Simulation summary

HSE06 run on TaWN (P31m), (10-10) surface, 9.0 Å film finished: work function φ = 4.29 eV
PBEsol run on IrPdSi2 (P21/m, no. 11), (110) slab, d_slab = 8.8 Å finished: N(E) within ~0.2 eV of E_F = 0.452 states/eV per atom